DFT results

According to r²SCAN+SOC, Ge substituting for In (site 1 of 3) in In6AlSb7 in I-4m2 (1 in 12) (remark: doubtful: it includes the strain energy of another functional's geometry) has a substitution energy of 1.30 eV.
According to SevenNet-0+D3(BJ) (machine-learned potential), Sb substituting for Sn (site 2 of 2) in K3AuSn4 in Pmmn (1 in 16) has a substitution energy of -0.09 eV.
At the BEEF-vdW level, Ge_Ga in beta-silver gallate (1 in 8) (remark: doubtful: it includes the strain energy of another functional's geometry) shows a substitution energy of 0.50 eV.
According to SevenNet-0+D3(BJ) (machine-learned potential), N_P (site 3 of 3) in In5GaP3As3 in #25 (1 in 6) has a substitution energy of 1.30 eV.
According to r²SCAN, Sn_As (next to 1 Cs, 3 K and 7 Rb) in ordered Cs0.5Rb1.5KAs in #156 (1 in 8) has a substitution energy of 1.64 eV.
At the r²SCAN level, Ba_Rb in Rb2Pt3Se4 (rubidium platinum selenide) in #69 (1 in 8) shows a substitution energy of -0.33 eV.
According to WC, Ta substituting for Mo (site 2 of 2) in NaMoO2 in P-1 (1 in 8) (remark: doubtful: it includes the strain energy of another functional's geometry) has a substitution energy of -0.93 eV.
At the AM05 level, Tl_In (site 2 of 2) in KYIn2Cl6 (potassium yttrium indium chloride) in #146 (1 in 6) (remark: doubtful: it includes the strain energy of another functional's geometry) shows a substitution energy of -0.49 eV.
According to r²SCAN+rVV10, Al_Ge (8-fold site) in Pd25Ge9 (palladium germanide) in #147 (1 in 9) has a substitution energy of -0.61 eV.
According to r²SCAN+rVV10, Cl_O in Ra2ScPtO6 (radium scandium platinum oxide) in #225 (1 in 24) has a substitution energy of 1.28 eV.
At the r²SCAN level, Cu_Rh in Fe-Rh-In compound FeRh2In in #225 (1 in 16) shows a substitution energy of 1.05 eV.
At the r²SCAN level, Na_Sr in RaSrBr4 (radium strontium bromide) in #166 (1 in 4) shows a substitution energy of 4.77 eV.
According to DFT-LDA, Cl_O in Cs2TeO2F4 in #12 (1 in 8) (remark: doubtful: it includes the strain energy of another functional's geometry) has a substitution energy of 1.14 eV.
According to DFT-LDA, Pt_Co (next to 4 Co, 4 Ru and 4 Ta) in Ta-Ru-Co compound Ta2Ru3Co3 in #115 (1 in 12) (remark: doubtful: it includes the strain energy of another functional's geometry) has a substitution energy of -0.80 eV.
At the GGA-PBEsol level, Be_Ge in beta-germanium(IV) nitride (1 in 18) shows a substitution energy of 1.39 eV.
According to MACE-MPA-0 (machine-learned potential), Br_Te (next to 3 In, 2 Pb and 1 Th) in ThIn2PbTe4 (thorium indium lead telluride) in #10 (1 in 16) has a substitution energy of -0.72 eV.
At the r²SCAN level, Ru_Ir (site 1 of 3) in Ir3PtGe4 (iridium platinum germanide) in #6 (1 in 12) shows a substitution energy of 0.45 eV.
At the HSE level, Ti_Nb in Nb-W-Co compound NbWCo4 in #164 (1 in 6) (remark: doubtful: it includes the strain energy of another functional's geometry) shows a substitution energy of -0.31 eV.
According to vdW-DF-cx, Fe_Si in Ba3SiO5 (tribarium silicate) in #140 (1 in 4) (remark: doubtful: it includes the strain energy of another functional's geometry) has a substitution energy of 5.61 eV.
At the r²SCAN level, W_Nb (next to 2 Cu and 12 Nb) in Nb-Cu compound Nb3Cu2 in #139 (1 in 15) shows a substitution energy of -0.08 eV.
At the MACE-MPA-0 (machine-learned potential) level, Au_Sn in SnZnCrSe4 (tin zinc chromium selenide) in #74 (1 in 4) shows a substitution energy of 0.98 eV.
At the HSE level, Hf substituting for Ti in TiBi4 in C2/c (1 in 6) shows a substitution energy of 0.16 eV.
According to r²SCAN, Zr_Ti in Ti-Ta-Sn compound Ti2TaSn in #131 (1 in 16) has a substitution energy of 0.05 eV.
According to r²SCAN+rVV10+SOC, As_P in skutterudite iridium triphosphide (1 in 24) has a substitution energy of 0.50 eV.